Simulation summary

Compound & Space group & System & Theory & Remark & Result \\
\hline
YSc3In3N7 & #107 & - & PET-OMat-S (machine-learned potential) & - & shear modulus (Hill average) 108.9 GPa; Young's modulus (Hill average) 268.6 GPa; elastic constant C11 325.5 GPa; elastic constant C12 61.71 GPa; elastic constant C13 112.7 GPa; elastic constant C33 283.5 GPa \\
Zr2HfGeSi2N8 & #8 & - & MACE-MPA-0 (machine-learned potential) & - & energy of formation -0.92 eV/atom \\
CdMnTe2 & R3m & - & GGA-PBE & not the ground state & lattice constant a 4.601 Å; lattice constant c 22.30 Å; density 5.147 g/cm³; mean distance to the nearest neighbour 2.772 Å \\
IrPdGeSi & #6 & - & GGA-PBE & - & energy of formation -0.47 eV/atom \\
ordered HgSnS1.5Te0.5 & #47 & - & PET-OMat-S (machine-learned potential) & - & lowest optical phonon at the zone centre (negative if imaginary) -103.1 cm⁻¹ \\
CsLiCrO4 & #216 & - & SevenNet-l3i5 (machine-learned potential) & - & longitudinal speed of sound in a polycrystal 3.603 km/s; transverse speed of sound in a polycrystal 1.754 km/s; elastic Debye temperature 214.6 K \\
Cu2WS4 & - & two-dimensional (2D) nanosheet, under an in-plane biaxial strain of +2% & r²SCAN & - & mean distance to the nearest neighbour 2.262 Å; height between the outermost atoms 2.534 Å; shortest distance from W to its first shell of neighbours 2.233 Å; longest distance from W to its first shell of neighbours 2.233 Å \\
Na2SnWO6 & R-3 & - & PET-OMat-S (machine-learned potential) & without LO-TO splitting & top optical phonon 868 cm-1 \\
InGa6AlN8 & P-42m & +2.4% biaxial strain in the (001) plane & GFN1-xTB (tight binding) & - & energy relative to the unstrained cell 6.374 meV/atom; mean in-plane stress, positive in tension 3.144 GPa \\
TiNbGe2 & #38 & (100) in-plane biaxial strain of -0.75% & GGA-PBEsol & - & density of states at the Fermi level 0.428 states/eV per atom; mean Fermi velocity 5.923 10⁵ m/s; energy relative to the unstrained cell 1.447 meV/atom; mean in-plane stress, positive in tension -1.831 GPa \\
Ti6TaVC4 & #8 & - & SevenNet-0 (machine-learned potential) & - & volume 13.1 Å³/atom \\
rock salt LiCl & - & - & SCAN & - & mean electron mass 0.47 m_e \\
Zn5Sn & #155 & at 15 gigapascals & GGA-PBE & - & volume 15.3 Å³/atom \\
ordered NbMo0.5W0.5Fe4 & #156 & - & LDA & - & net moment 0.20 μB/atom \\
CaYCo4O7 & #5 & - & PBE+U & - & volume 12.9 Å³/atom \\
ZrTiCrC & #187 & - & GGA-PBEsol & - & density of states within about 0.2 eV of the Fermi level 0.665 states/eV per atom; spin polarisation near the Fermi level 20.81 %; largest spin moment on one atom 2.386 μB \\
HfWN2 & #187 & +1.5% [1-100] uniaxial strain & PET-OMat-S (machine-learned potential) & - & volume 11.2 Å³/atom \\
NaBiZrTiO6 & #8 & - & GGA-PBE & doubtful & mean electron mass 2.45 m_e \\
BaHgPb & #12 & (001) in-plane biaxial strain of +3% & r²SCAN & doubtful & density of states within about 0.2 eV of the Fermi level 0.216 states/eV per atom \\
MnGe3SSe3 & #6 & - & rev-vdW-DF2 & - & volume 21.4 Å³/atom \\
NiAs-type PtSb & #194 & (0001) in-plane biaxial strain of +2% & PET-OMAD-S (machine-learned potential) & - & energy relative to the unstrained cell 9.581 meV/atom; mean in-plane stress, positive in tension 3.708 GPa \\
HfFeCo3Ni3 & #99 & - & LDA & - & density of states within about 0.2 eV of the Fermi level 0.933 states/eV per atom; spin polarisation near the Fermi level -52.18 %; largest spin moment on one atom 2.712 μB \\
ordered Cd0.2Zn0.8O & #160 & - & SevenNet-0 (machine-learned potential) & - & bulk modulus 120 GPa \\
ordered Hf0.5Ti0.5Si0.75Ge0.25 & #6 & - & PET-MAD-S 1.6 (machine-learned potential) & - & lowest optical phonon at the zone centre (negative if imaginary) 119.0 cm⁻¹ \\